DFT results

According to r²SCAN, PtCd3 (space group P4/mmm) has a net spin moment of 0.00 μ_B/atom.